Relaxed structures from a DFT study of interstitial O near the interface of amorphous Al2O3 on monolayer MoS2

They can include metastable forms and reference structures, such as a clean host or a free molecule. Learned potentials proposed many of the starting structures, and made any amorphous part.

A periodic cell (Al60H8Mo16O95S32, charge -2), relaxed in r2SCAN+rVV10:
211
Lattice="12.6898 0 0 0 10.9897 0 0 0 19.6064" pbc="T T T"
S 3.636 1.643 1.583
S 6.804 1.641 1.597
S 9.962 1.642 1.596
S 0.431 1.661 1.646
S 2.033 4.378 1.607
S 5.215 4.378 1.593
S 8.381 4.381 1.597
S 11.557 4.379 1.586
S 0.456 7.127 1.553
S 3.64 7.12 1.571
S 6.8 7.128 1.591
S 9.954 7.139 1.579
S 2.06 9.875 1.575
S 5.226 9.88 1.582
S 8.382 9.885 1.595
S 11.522 9.882 1.589
Mo 2.046 0.725 3.133
Mo 5.215 0.722 3.145
Mo 2.044 6.222 3.128
Mo 5.214 6.21 3.146
Mo 8.383 6.215 3.149
Mo 11.555 6.226 3.117
Mo 3.642 8.949 3.128
Mo 0.442 8.959 3.108
Mo 6.803 8.961 3.148
Mo 8.384 0.723 3.16
Mo 11.544 0.719 3.152
Mo 0.448 3.491 3.18
Mo 3.626 3.468 3.154
Mo 6.798 3.467 3.161
Mo 9.972 3.475 3.156
Mo 9.964 8.964 3.152
S 2.032 9.852 4.64
S 0.453 1.636 4.713
S 3.625 1.627 4.697
S 6.795 1.635 4.721
S 9.973 1.642 4.716
S 2.046 4.409 4.716
S 5.209 4.382 4.717
S 8.384 4.386 4.72
S 11.546 4.427 4.698
S 0.453 7.139 4.678
S 3.626 7.128 4.698
S 6.796 7.128 4.707
S 9.978 7.129 4.695
S 5.211 9.876 4.701
S 8.384 9.877 4.721
S 11.565 9.87 4.698
H 1.715 10.639 6.657
H 3.149 2.344 7.342
O 11.642 3.355 7.273
O 2.174 2.644 7.361
H 7.772 7.699 7.507
O 2.166 10.921 7.462
O 11.594 6.635 7.605
O 10.48 9.206 7.61
O 8.457 7.04 7.662
O 12.289 0.638 7.833
O 9.327 1.81 7.781
O 4.636 2.059 7.773
H 9.377 3.827 7.77
O 0.679 8.896 7.821
O 6.646 4.455 7.905
Al 11.034 1.944 8.049
Al 11.707 4.899 8.04
O 0.931 5.329 8.023
O 9.502 4.737 8.102
O 3.777 4.797 8.081
Al 10.177 7.594 8.099
Al 11.944 9.884 8.198
Al 1.257 1.354 8.268
Al 0.71 7.115 8.252
O 2.62 7.558 8.281
Al 5.194 3.643 8.357
Al 2.457 9.369 8.44
O 4.418 9.938 8.448
Al 2.069 4.076 8.483
Al 7.907 5.459 8.469
O 5.456 7.241 8.469
Al 5.056 0.635 8.7
Al 3.932 6.449 8.698
O 6.736 1.07 9.114
Al 8.475 1.428 9.223
O 0.588 2.79 9.305
Al 5.44 8.718 9.323
O 2.376 1.101 9.671
O 11.621 4.838 9.838
O 10.128 7.217 9.816
O 10.953 1.915 9.89
O 0.226 7.328 9.982
O 11.958 9.887 9.983
O 9.319 0.091 10.088
O 5.266 3.432 10.164
O 2.658 3.807 10.161
O 7.746 5.979 10.195
O 6.818 9.379 10.182
O 2.115 9.639 10.224
O 4.828 0.549 10.531
O 3.676 6.2 10.501
O 8.003 2.575 10.561
Al 11.869 3.26 10.576
Al 1.718 2.417 10.673
Al 11.537 6.4 10.688
Al 11.2 0.313 10.762
Al 6.199 1.941 10.805
Al 3.105 0.096 10.94
O 4.612 8.61 10.895
Al 0.536 8.869 10.879
Al 8.191 10.13 10.973
Al 4.012 4.509 11.076
Al 8.928 7.095 11.187
O 0.151 0.822 11.434
Al 6.871 5.521 11.636
Al 3.39 7.579 11.609
O 9.106 8.812 11.694
Al 5.624 9.968 11.698
O 0.513 3.206 11.856
O 7.061 0.183 11.966
Al 8.874 3.101 11.964
O 10.59 3.524 11.964
O 10.248 6.252 12.053
O 1.731 7.953 12.144
O 2.629 1.677 12.165
O 12.576 5.706 12.239
O 5.342 4.982 12.251
O 12.015 8.435 12.3
O 3.893 10.338 12.44
O 10.586 10.824 12.453
O 5.875 2.297 12.588
O 7.737 4.289 12.63
O 2.871 4.421 12.642
O 7.714 6.769 12.59
Al 0.751 1.537 12.899
Al 10.446 9.092 12.851
Al 10.957 4.929 13.019
Al 1.003 4.44 13.082
Al 0.425 7.196 13.113
O 8.84 1.819 13.157
O 6.223 9.043 13.155
O 3.989 7.158 13.31
Al 7.098 1.267 13.562
Al 3.215 2.736 13.611
Al 6.106 3.837 13.637
Al 10.328 1.048 13.671
O 1.433 0.059 13.835
Al 3.165 10.861 13.885
Al 3.367 5.63 14.008
Al 8.124 5.748 13.987
O 12.011 1.548 14.092
Al 4.911 8.431 14.124
O 1.49 2.878 14.152
O 1.533 5.898 14.161
O 12.181 4.356 14.288
O 9.659 4.828 14.252
O 9.473 8.716 14.371
O 4.356 3.915 14.463
O 3.762 1.331 14.669
O 6.588 5.278 14.744
O 12.073 7.189 14.667
Al 7.493 9.174 14.698
O 6.893 2.638 14.783
O 6.95 10.938 14.768
O 3.684 9.532 14.949
O 11.743 9.809 15.025
Al 0.281 0.009 15.136
O 9.78 0.462 15.192
Al 12.614 2.858 15.371
O 6.032 8.268 15.46
Al 0.079 5.669 15.634
O 8.497 6.619 15.602
Al 10.184 7.132 15.671
O 3.642 5.888 15.813
Al 9.94 4.363 15.969
Al 12.543 8.424 16.015
Al 10.054 9.817 15.977
O 10.826 2.84 16.211
Al 4.452 4.361 16.217
O 0.534 1.342 16.286
O 1.181 9.664 16.273
Al 4.108 1.475 16.413
O 11.029 5.679 16.368
O 8.261 9.646 16.377
Al 7.054 2.791 16.542
O 0.697 4.148 16.471
Al 7.143 5.555 16.507
Al 2.918 9.561 16.529
Al 7.094 0.052 16.601
O 0.974 7.038 16.612
Al 9.873 1.419 16.655
O 8.37 4.171 16.722
O 3.386 3.056 16.823
O 10.868 8.344 16.751
O 5.765 1.352 16.87
O 5.946 4.132 17.005
O 8.183 1.475 17.113
Al 2.646 6.648 17.112
O 3.05 0.238 17.228
Al 5.608 8.102 17.153
O 3.671 8.16 17.327
O 10.57 0.024 17.478
Al 1.988 3.856 17.616
O 6.388 6.683 17.621
Al 1.389 0.809 17.702
O 5.976 9.815 17.66
H 11.341 10.892 18.059
O 2.613 5.331 18.221
H 5.473 10.251 18.357
O 1.561 2.394 18.573
O 0.37 10.881 18.744
H 0.563 9.995 19.054
H 1.082 2.395 19.422

A periodic cell (Al60H8Mo16O95S32, charge -2), relaxed in r2SCAN+rVV10:
211
Lattice="12.6898 0 0 0 10.9897 0 0 0 19.6064" pbc="T T T"
S 3.608 1.63 1.581
S 6.775 1.628 1.591
S 9.936 1.629 1.592
S 0.406 1.65 1.64
S 2.005 4.367 1.606
S 5.186 4.365 1.589
S 8.353 4.369 1.591
S 11.53 4.367 1.583
S 0.429 7.112 1.552
S 3.611 7.106 1.57
S 6.771 7.114 1.587
S 9.927 7.125 1.575
S 2.033 9.86 1.575
S 5.197 9.865 1.579
S 8.354 9.869 1.588
S 11.498 9.869 1.582
Mo 2.019 0.712 3.131
Mo 5.187 0.708 3.141
Mo 11.519 0.705 3.148
Mo 2.015 6.208 3.129
Mo 5.186 6.196 3.144
Mo 8.355 6.201 3.145
Mo 11.528 6.212 3.115
Mo 0.414 8.944 3.106
Mo 3.614 8.934 3.127
Mo 6.775 8.947 3.144
Mo 9.937 8.95 3.146
Mo 8.355 0.708 3.151
Mo 0.42 3.478 3.179
Mo 3.598 3.455 3.151
Mo 6.771 3.455 3.154
Mo 9.944 3.463 3.15
S 2.003 9.839 4.638
S 0.427 1.623 4.71
S 3.598 1.613 4.694
S 6.768 1.621 4.713
S 9.946 1.627 4.707
S 2.018 4.395 4.716
S 5.183 4.368 4.714
S 8.356 4.374 4.716
S 11.517 4.413 4.697
S 0.423 7.126 4.679
S 3.599 7.114 4.699
S 6.769 7.114 4.704
S 9.95 7.117 4.691
S 5.184 9.862 4.698
S 8.357 9.863 4.713
S 11.538 9.856 4.692
H 1.708 10.624 6.658
O 11.696 3.369 7.263
H 3.176 2.345 7.355
O 2.2 2.65 7.37
O 2.169 10.914 7.455
O 11.551 6.603 7.606
H 7.703 7.625 7.565
O 10.472 9.216 7.606
O 8.445 7.014 7.658
O 12.301 0.621 7.835
O 4.658 2.058 7.761
H 9.279 3.099 7.801
O 0.68 8.874 7.809
O 9.357 2.06 7.871
O 6.695 4.406 7.913
Al 11.288 4.877 8.031
O 1.083 5.403 7.964
Al 11.186 1.992 8.127
O 9.508 4.644 8.084
O 3.853 4.805 8.065
Al 10.15 7.601 8.088
Al 0.705 7.082 8.24
Al 11.952 9.86 8.195
Al 1.294 1.351 8.267
O 2.676 7.604 8.29
Al 5.229 3.636 8.354
Al 2.131 4.137 8.421
Al 2.469 9.372 8.441
O 4.444 9.963 8.444
Al 7.988 5.386 8.459
O 5.49 7.256 8.459
Al 5.08 0.647 8.699
Al 3.961 6.466 8.677
O 6.765 1.106 9.106
Al 8.477 1.475 9.306
O 0.54 2.716 9.314
Al 5.45 8.73 9.313
O 2.416 1.115 9.661
O 11.617 4.833 9.818
O 10.134 7.231 9.809
O 10.932 1.913 9.931
O 9.319 0.087 10.027
O 0.23 7.333 9.974
O 11.964 9.883 9.977
O 2.643 3.827 10.123
O 5.259 3.418 10.165
O 7.777 5.948 10.191
O 6.825 9.396 10.176
O 2.119 9.662 10.222
O 4.856 0.559 10.531
O 3.704 6.204 10.485
Al 1.729 2.43 10.648
O 8.003 2.601 10.607
Al 11.88 3.274 10.587
Al 11.547 6.399 10.662
Al 11.237 0.303 10.777
Al 6.189 1.95 10.826
Al 3.124 0.107 10.937
O 4.622 8.623 10.887
Al 0.552 8.868 10.872
Al 8.207 10.133 10.957
Al 4.009 4.513 11.054
Al 8.937 7.092 11.173
O 0.168 0.797 11.447
Al 6.879 5.524 11.625
Al 3.408 7.577 11.592
O 9.117 8.817 11.678
Al 5.642 9.975 11.691
O 0.526 3.203 11.848
O 7.087 0.197 11.959
Al 8.889 3.13 12.003
O 10.603 3.543 11.973
O 10.267 6.271 12.046
O 1.749 7.949 12.128
O 2.642 1.688 12.15
O 5.35 4.978 12.237
O 12.59 5.707 12.227
O 12.037 8.454 12.303
O 3.914 10.353 12.436
O 10.57 10.829 12.438
O 5.875 2.3 12.601
O 2.881 4.423 12.624
O 7.721 6.777 12.578
O 7.739 4.304 12.651
Al 10.453 9.089 12.841
Al 0.774 1.539 12.894
Al 10.975 4.953 13.019
Al 1.016 4.442 13.073
Al 0.44 7.199 13.101
O 8.855 1.834 13.174
O 6.239 9.053 13.15
O 4.006 7.162 13.299
Al 7.11 1.277 13.567
Al 3.231 2.741 13.599
Al 6.11 3.85 13.638
Al 10.342 1.049 13.671
O 1.456 0.067 13.834
Al 3.186 10.866 13.884
Al 3.38 5.635 13.997
Al 8.125 5.763 13.984
O 12.026 1.549 14.083
O 1.505 2.882 14.143
O 1.547 5.901 14.15
Al 4.927 8.435 14.115
O 9.671 4.851 14.247
O 12.194 4.361 14.282
O 9.481 8.721 14.361
O 4.36 3.928 14.458
O 3.779 1.34 14.664
O 6.588 5.294 14.745
O 12.084 7.188 14.656
Al 7.506 9.181 14.695
O 6.899 2.649 14.785
O 6.961 10.946 14.767
O 3.702 9.536 14.944
O 11.754 9.814 15.017
Al 0.298 0.008 15.13
O 9.792 0.463 15.189
Al 12.626 2.861 15.363
O 6.045 8.273 15.454
Al 0.09 5.671 15.628
O 8.502 6.63 15.6
Al 10.193 7.132 15.665
O 3.652 5.898 15.805
Al 9.949 4.367 15.962
Al 12.554 8.426 16.005
Al 10.066 9.819 15.973
O 10.834 2.843 16.2
Al 4.461 4.371 16.213
O 0.543 1.345 16.28
O 1.195 9.662 16.253
Al 4.12 1.482 16.409
O 11.04 5.681 16.364
O 8.272 9.651 16.373
Al 7.063 2.799 16.543
O 0.708 4.15 16.465
Al 7.15 5.564 16.506
Al 2.929 9.566 16.521
Al 7.105 0.058 16.599
O 0.983 7.039 16.604
Al 9.885 1.421 16.652
O 8.379 4.18 16.716
O 10.879 8.346 16.741
O 3.397 3.062 16.819
O 5.776 1.358 16.87
O 5.954 4.139 17.003
O 8.195 1.482 17.109
Al 2.656 6.655 17.105
Al 5.617 8.109 17.147
O 3.058 0.245 17.22
O 3.682 8.167 17.322
O 10.581 0.025 17.474
Al 1.998 3.863 17.611
O 6.396 6.691 17.62
Al 1.4 0.818 17.698
O 5.986 9.821 17.656
H 11.354 10.887 18.052
O 2.625 5.338 18.213
H 5.481 10.257 18.35
O 1.571 2.401 18.571
O 0.373 10.879 18.721
H 0.597 10.032 19.108
H 1.083 2.405 19.414

A periodic cell (Al60H8Mo16O95S32, charge -2), relaxed in r2SCAN+rVV10:
211
Lattice="12.6898 0 0 0 10.9897 0 0 0 19.6064" pbc="T T T"
S 3.61 1.637 1.58
S 6.777 1.635 1.591
S 9.938 1.637 1.592
S 0.408 1.658 1.641
S 2.006 4.373 1.606
S 5.188 4.373 1.589
S 8.355 4.376 1.591
S 11.532 4.374 1.583
S 0.431 7.12 1.552
S 3.613 7.114 1.57
S 6.773 7.121 1.587
S 9.93 7.132 1.575
S 2.035 9.867 1.574
S 5.199 9.872 1.579
S 8.356 9.877 1.588
S 11.5 9.876 1.583
Mo 2.021 0.719 3.13
Mo 5.189 0.715 3.14
Mo 11.521 0.712 3.148
Mo 2.017 6.215 3.129
Mo 5.188 6.204 3.144
Mo 8.357 6.208 3.144
Mo 11.53 6.219 3.115
Mo 3.616 8.942 3.127
Mo 0.417 8.951 3.105
Mo 6.777 8.954 3.143
Mo 9.939 8.958 3.146
Mo 8.357 0.715 3.15
Mo 0.422 3.485 3.179
Mo 3.6 3.462 3.151
Mo 6.772 3.463 3.154
Mo 9.946 3.471 3.151
S 2.005 9.847 4.638
S 0.429 1.63 4.71
S 3.6 1.62 4.694
S 6.769 1.629 4.713
S 9.948 1.634 4.707
S 2.02 4.402 4.716
S 5.185 4.376 4.713
S 8.358 4.381 4.716
S 11.519 4.42 4.697
S 0.425 7.133 4.678
S 3.601 7.121 4.699
S 6.771 7.122 4.704
S 9.952 7.124 4.691
S 5.186 9.87 4.698
S 8.359 9.87 4.712
S 11.54 9.864 4.692
H 1.711 10.624 6.658
O 11.696 3.368 7.263
H 3.176 2.344 7.356
O 2.2 2.648 7.371
O 2.17 10.913 7.457
O 11.551 6.601 7.607
H 7.704 7.622 7.564
O 10.473 9.215 7.607
O 8.445 7.012 7.659
O 12.301 0.62 7.836
O 4.657 2.057 7.763
H 9.279 3.097 7.802
O 0.68 8.873 7.811
O 9.357 2.058 7.873
O 6.695 4.404 7.915
Al 11.288 4.875 8.032
O 1.083 5.401 7.965
Al 11.186 1.99 8.128
O 9.509 4.642 8.085
O 3.853 4.803 8.066
Al 10.15 7.6 8.088
Al 0.705 7.08 8.241
Al 11.952 9.858 8.195
Al 1.294 1.35 8.268
O 2.677 7.602 8.291
Al 5.229 3.634 8.355
Al 2.131 4.135 8.422
Al 2.469 9.371 8.443
O 4.445 9.961 8.446
Al 7.988 5.384 8.46
O 5.491 7.254 8.46
Al 5.08 0.645 8.7
Al 3.961 6.464 8.679
O 6.765 1.105 9.108
Al 8.477 1.473 9.307
O 0.54 2.714 9.315
Al 5.45 8.728 9.314
O 2.416 1.113 9.662
O 11.617 4.831 9.819
O 10.134 7.23 9.81
O 10.933 1.911 9.932
O 9.319 0.086 10.028
O 0.23 7.332 9.975
O 11.964 9.881 9.978
O 2.643 3.825 10.124
O 5.259 3.417 10.167
O 7.777 5.946 10.192
O 6.825 9.394 10.178
O 2.12 9.66 10.223
O 4.856 0.557 10.533
O 3.704 6.202 10.486
Al 1.729 2.429 10.649
O 8.003 2.599 10.609
Al 11.88 3.272 10.588
Al 11.547 6.398 10.663
Al 11.236 0.301 10.778
Al 6.188 1.948 10.827
Al 3.124 0.105 10.939
O 4.622 8.621 10.889
Al 0.552 8.867 10.873
Al 8.207 10.132 10.959
Al 4.009 4.511 11.055
Al 8.936 7.09 11.174
O 0.168 0.794 11.449
Al 6.879 5.522 11.626
Al 3.408 7.576 11.594
O 9.117 8.815 11.68
Al 5.642 9.973 11.693
O 0.526 3.201 11.849
O 7.087 0.195 11.962
Al 8.889 3.128 12.004
O 10.603 3.541 11.974
O 10.267 6.269 12.047
O 1.749 7.947 12.129
O 2.642 1.686 12.152
O 5.35 4.977 12.239
O 12.59 5.706 12.228
O 12.037 8.452 12.304
O 3.914 10.351 12.438
O 10.569 10.827 12.44
O 5.875 2.298 12.602
O 2.881 4.421 12.626
O 7.721 6.775 12.579
O 7.739 4.303 12.652
Al 10.454 9.087 12.842
Al 0.774 1.538 12.895
Al 10.974 4.952 13.019
Al 1.016 4.441 13.074
Al 0.44 7.198 13.102
O 8.855 1.833 13.175
O 6.239 9.051 13.153
O 4.005 7.16 13.3
Al 7.11 1.275 13.569
Al 3.23 2.74 13.601
Al 6.109 3.848 13.64
Al 10.342 1.048 13.672
O 1.456 0.065 13.837
Al 3.185 10.865 13.886
Al 3.38 5.633 13.998
Al 8.124 5.762 13.985
O 12.025 1.547 14.084
O 1.504 2.881 14.144
Al 4.926 8.433 14.117
O 9.67 4.85 14.248
O 1.547 5.899 14.151
O 12.193 4.36 14.283
O 9.483 8.717 14.364
O 4.36 3.926 14.459
O 3.778 1.338 14.665
O 6.587 5.292 14.746
O 12.085 7.188 14.657
Al 7.504 9.18 14.697
O 6.899 2.648 14.786
O 6.96 10.944 14.768
O 3.699 9.533 14.946
O 11.755 9.812 15.018
Al 0.296 0.009 15.132
O 9.792 0.461 15.191
Al 12.626 2.861 15.364
O 6.044 8.273 15.457
Al 0.09 5.671 15.629
O 8.501 6.629 15.602
Al 10.191 7.133 15.665
O 3.652 5.897 15.806
Al 9.949 4.367 15.963
Al 12.554 8.425 16.005
Al 10.066 9.818 15.975
O 10.834 2.842 16.201
Al 4.46 4.37 16.215
O 0.543 1.345 16.282
O 1.192 9.664 16.264
Al 4.119 1.481 16.411
O 11.039 5.682 16.364
O 8.273 9.65 16.374
Al 7.063 2.797 16.544
O 0.707 4.149 16.466
Al 7.15 5.563 16.507
Al 2.929 9.565 16.524
Al 7.105 0.057 16.601
O 0.984 7.039 16.604
Al 9.884 1.421 16.652
O 8.378 4.178 16.718
O 10.88 8.345 16.743
O 3.396 3.061 16.82
O 5.776 1.357 16.871
O 5.954 4.138 17.005
O 8.194 1.48 17.11
Al 2.656 6.653 17.107
Al 5.617 8.108 17.149
O 3.058 0.243 17.222
O 3.681 8.166 17.324
O 10.582 0.026 17.475
Al 1.997 3.86 17.612
O 6.396 6.689 17.622
Al 1.399 0.814 17.699
O 5.987 9.819 17.658
H 11.354 10.893 18.055
O 2.624 5.336 18.214
H 5.484 10.255 18.355
O 1.569 2.399 18.571
O 0.376 10.882 18.734
H 0.578 10.007 19.066
H 1.085 2.402 19.417

A periodic cell (Al60H8Mo16O95S32), relaxed in r2SCAN+rVV10:
211
Lattice="12.6898 0 0 0 10.9897 0 0 0 19.6064" pbc="T T T"
S 3.484 1.775 1.504
S 6.644 1.774 1.5
S 9.813 1.772 1.508
S 1.874 4.511 1.526
S 5.054 4.517 1.502
S 8.224 4.52 1.495
S 11.407 4.517 1.492
S 0.306 7.268 1.475
S 3.482 7.257 1.498
S 6.639 7.267 1.506
S 9.802 7.28 1.49
S 1.913 10.004 1.518
S 5.066 10.01 1.505
S 8.226 10.015 1.504
S 11.373 10.018 1.513
S 0.273 1.787 1.569
Mo 11.401 6.361 3.029
Mo 0.285 9.094 3.041
Mo 1.893 0.862 3.058
Mo 5.063 0.856 3.061
Mo 8.225 0.857 3.061
Mo 11.391 0.85 3.08
Mo 0.29 3.621 3.095
Mo 3.473 3.602 3.069
Mo 6.642 3.604 3.062
Mo 9.815 3.616 3.055
Mo 5.059 6.343 3.065
Mo 8.228 6.35 3.053
Mo 1.887 6.353 3.052
Mo 3.49 9.082 3.063
Mo 6.649 9.098 3.067
Mo 9.808 9.103 3.069
S 0.301 1.773 4.635
S 3.48 1.764 4.612
S 6.643 1.773 4.623
S 9.806 1.786 4.616
S 1.889 4.534 4.633
S 5.059 4.513 4.627
S 8.23 4.522 4.618
S 11.385 4.564 4.6
S 0.294 7.268 4.599
S 3.472 7.256 4.623
S 6.647 7.262 4.623
S 9.821 7.264 4.606
S 1.874 9.995 4.57
S 5.062 10.015 4.624
S 8.229 10.019 4.63
S 11.403 10.005 4.625
H 2.047 10.599 6.561
H 8.414 6.958 6.81
H 9.208 2.052 7.092
O 11.693 3.359 7.069
H 3.261 2.31 7.331
O 2.284 2.613 7.364
O 2.373 10.866 7.437
O 11.686 6.56 7.692
O 10.602 9.11 7.671
O 12.431 0.601 7.837
O 4.76 2.007 7.77
O 8.575 6.861 7.76
O 0.814 8.865 7.837
O 9.589 1.769 7.929
Al 12.004 4.827 7.926
O 6.682 4.524 8.024
O 1.083 5.311 8.02
O 3.888 4.758 8.119
Al 1.41 1.259 8.193
Al 11.426 2.071 8.216
Al 10.281 7.526 8.239
Al 12.058 9.845 8.206
Al 0.804 7.109 8.3
O 2.788 7.536 8.305
Al 5.284 3.573 8.405
Al 2.591 9.335 8.443
O 4.624 9.852 8.422
Al 2.221 4.047 8.46
Al 7.177 6.032 8.632
O 5.669 7.092 8.609
Al 5.235 0.575 8.669
Al 4.007 6.384 8.779
O 6.902 1.044 9.097
O 0.452 2.752 9.204
O 10.759 4.426 9.257
Al 8.623 1.389 9.398
Al 5.584 8.692 9.381
O 2.383 1.106 9.656
O 10.96 1.842 9.999
O 10.169 7.266 9.966
O 0.357 7.351 10.014
O 12.086 9.866 9.996
O 11.87 5.028 10.085
O 5.27 3.359 10.2
O 2.603 3.744 10.158
O 2.26 9.645 10.211
O 9.409 10.988 10.159
O 7.649 6.163 10.339
O 6.942 9.31 10.26
O 4.911 0.534 10.478
O 3.72 6.136 10.538
Al 1.592 2.35 10.647
O 8.051 2.54 10.643
Al 11.747 3.298 10.667
Al 11.295 0.238 10.822
Al 3.183 0.16 10.943
Al 6.243 1.898 10.858
O 4.709 8.532 10.906
Al 0.696 8.892 10.886
Al 11.615 6.698 10.95
Al 3.999 4.413 11.108
Al 8.278 10.086 11.092
O 0.274 0.808 11.407
Al 8.949 7.135 11.356
Al 3.471 7.538 11.651
Al 6.853 5.586 11.799
Al 5.68 9.913 11.764
O 0.471 3.19 11.851
O 9.179 8.824 11.898
O 7.096 0.149 12.005
O 10.556 3.594 12.002
O 2.657 1.66 12.141
Al 8.866 3.112 12.065
O 10.277 6.3 12.204
O 1.823 7.992 12.183
O 12.051 8.298 12.228
O 5.333 4.933 12.297
O 12.642 5.717 12.293
O 3.965 10.347 12.417
O 10.714 10.779 12.509
O 5.914 2.252 12.63
O 2.899 4.35 12.642
O 7.73 4.294 12.693
O 7.746 6.773 12.764
Al 0.8 1.506 12.921
Al 10.594 9.063 13.047
Al 1.034 4.401 13.095
Al 10.979 4.952 13.108
O 8.879 1.778 13.193
Al 0.571 7.155 13.175
O 6.245 8.996 13.212
O 4.055 7.1 13.328
Al 7.131 1.219 13.622
Al 3.244 2.679 13.621
Al 10.366 1.01 13.706
Al 6.12 3.784 13.699
O 1.468 0.008 13.815
Al 3.204 10.796 13.878
Al 3.447 5.555 14.023
O 12.04 1.528 14.082
O 1.512 2.832 14.142
Al 8.138 5.701 14.12
O 1.626 5.848 14.164
Al 4.956 8.355 14.192
O 12.219 4.336 14.312
O 9.665 4.769 14.319
O 4.37 3.857 14.496
O 9.521 8.598 14.5
O 3.789 1.268 14.668
O 12.197 7.159 14.669
O 6.927 2.589 14.829
O 6.585 5.221 14.823
Al 7.527 9.114 14.768
O 7.002 10.879 14.813
O 3.701 9.463 14.942
O 11.762 9.722 14.896
Al 0.303 10.927 15.112
O 9.819 0.407 15.218
Al 12.631 2.815 15.387
O 6.074 8.214 15.525
Al 0.111 5.632 15.67
O 8.486 6.542 15.742
O 3.708 5.855 15.822
Al 10.133 7.13 15.797
Al 9.953 4.332 16.04
Al 12.592 8.354 16.01
Al 10.083 9.785 16.04
O 10.849 2.805 16.233
O 1.187 9.614 16.23
O 0.543 1.277 16.262
Al 4.463 4.311 16.271
Al 4.13 1.411 16.419
O 11.049 5.675 16.383
O 8.298 9.594 16.44
O 0.718 4.101 16.485
Al 2.927 9.505 16.525
Al 7.072 2.725 16.597
Al 7.132 5.479 16.613
O 1.021 6.981 16.648
Al 9.899 1.381 16.683
Al 7.119 10.983 16.659
O 3.397 2.983 16.825
O 8.385 4.107 16.796
O 10.95 8.338 16.788
O 5.785 1.287 16.892
O 5.953 4.055 17.067
Al 2.699 6.594 17.124
O 3.055 0.178 17.218
O 8.211 1.413 17.152
Al 5.622 8.052 17.218
O 3.691 8.124 17.341
O 10.625 10.974 17.479
Al 2.013 3.796 17.623
Al 1.4 0.764 17.687
O 6.364 6.618 17.702
O 6.006 9.762 17.715
H 11.401 10.852 18.062
O 2.697 5.254 18.204
H 5.495 10.203 18.404
O 1.558 2.34 18.564
O 0.351 10.828 18.696
H 0.544 9.951 19.027
H 0.998 2.354 19.366
